Simulation summary

- ordered Cd0.25Hg0.75S (No. 215), -1.5% (110) biaxial strain: HSE calculated smallest direct gap 0.793 eV